Zr8Hg5C6 [P2/m]
functional: r²SCAN
formation enthalpy: -0.7 eV per atom